Ti3ZnN [P63/mmc], O substituting for N, 1 in 6; AM05; density of states within about 0.4 eV of the Fermi energy: 0.492 states/eV per atom
ScZn2Ge [P4/mmm], neutral Sc vacancy, 32-atom cell; GGA-PBEsol; density of states within about 0.4 eV of the Fermi energy: 0.328 states/eV per atom
Ba2LaPd4Sn3 [C222, No. 21], Sr on the Ba site, 1 in 6; r²SCAN; density of states within about 0.4 eV of the Fermi energy: 0.566 states/eV per atom
In13Bi3 [Amm2, No. 38], neutral H in an interstitial position, 32-atom cell; GGA-PBEsol; density of states within about 0.4 eV of the Fermi energy: 0.463 states/eV per atom
La6AgGa [C2/m], Pt substituting for Ag, 1 in 4; r²SCAN; density of states within about 0.4 eV of the Fermi energy: 1.128 states/eV per atom
ordered Zr0.5Ti0.5Se1.25Te0.75 [P1, No. 1], Bi on the Te site (site 2 of 3), 1 in 9; rVV10; density of states within about 0.4 eV of the Fermi energy: 0.474 states/eV per atom
Mo5WGe6Si6 [Amm2, No. 38]; r2SCAN+rVV10; density of states within about 0.4 eV of the Fermi energy: 0.137 states/eV per atom; E_mix (ref. WGeSi and MoGeSi, both Fmm2): -0.880 meV/atom
Hf3FeCo2 [P-3m1, No. 164], neutral Fe-site vacancy, 36-atom cell; r2SCAN+rVV10; density of states within about 0.4 eV of the Fermi energy: 0.473 states/eV per atom; DOS spin polarization near EF: 41.11 %; M_tot per cell: 11.41 Bohr magnetons; largest atomic spin magnetic moment: 1.371 Bohr magnetons
Fe5Pt2PdNi2 [P4mm, No. 99], Mo on the Fe site (next to 4 Fe and 8 Ni), 10% Mo; SOGGA; density of states within about 0.4 eV of the Fermi energy: 0.878 states/eV per atom; DOS spin polarization near EF: -33.28 %; M_tot per cell: 27.08 Bohr magnetons; largest atomic spin magnetic moment: 2.839 Bohr magnetons
ZrZn3 [P63/mmc, No. 194], neutral Zn-on-Zr antisite, 24-atom cell; r²SCAN; density of states within about 0.4 eV of the Fermi energy: 0.430 states/eV per atom
Mn2Pd3Cu [P4/mmm, No. 123]; N12 (remark: not the ground state); density of states within about 0.4 eV of the Fermi energy: 0.450 states/eV per atom; DOS spin polarization near EF: -31.23 %; largest atomic spin magnetic moment: 3.799 Bohr magnetons
MgLa2Zn4Si3 [P-4m2], Ni substituting for Zn (site 3 of 3), 25% Ni; vdW-DF2; density of states within about 0.4 eV of the Fermi energy: 0.379 states/eV per atom
Ti7WCu8 [Amm2, No. 38]; r2SCAN+SOC; density of states within about 0.4 eV of the Fermi energy: 0.585 states/eV per atom
Ga2Al4N5P [P3m1, No. 156], neutral N self-interstitial, 36-atom cell; HSE; density of states within about 0.4 eV of the Fermi energy: 0.054 states/eV per atom
Nb3Si2 [P4/mbm, No. 127], Pt on the Si site, 1 in 12; HSEsol; density of states within about 0.4 eV of the Fermi energy: 0.365 states/eV per atom
Nb4InTe4Se4 [F-43m, No. 216]; HSE; density of states within about 0.4 eV of the Fermi energy: 0.602 states/eV per atom